Computed values

NaPb3 (Pm-3m)
functional: LDA (VWN)
density of states within about 0.2 eV of the Fermi energy: 0.508 states/eV per atom

Co3Pt2Pd (P4/mmm), uniaxially strained by +1.6% along [110]
functional: DFT-PBEsol
density of states within about 0.2 eV of the Fermi energy: 1.168 states/eV per atom
spin polarisation near the Fermi level: -69.11 %
highest spin magnetic moment among all atomic sites: 1.853 μB
uniaxial normal stress (compression negative): 3.402 GPa